Calculated properties

r2SCAN run on N DB with two Si back bonds near the Si3N4/Al0.25Ga0.75N interfaces on the polar faces, 2.7 Å into the amorphous Si3N4 from interface 1, the metal face, (0001), of Al0.25Ga0.75N against Si3N4, total charge +1, reaction: among the atoms of N-H + H on an anion, a step that breaks Al-H, N-H and N-H and forms H-H and N-H (remark: one path at one site in one model; not checked against measurements) finished: energy of the initial state relative to the neutral dangling bond alone, H2 in the gas and a hole at the valence edge of Al0.25Ga0.75N = -3.50 eV, energy of the final state relative to the neutral dangling bond alone, H2 in the gas and a hole at the valence edge of Al0.25Ga0.75N = -3.42 eV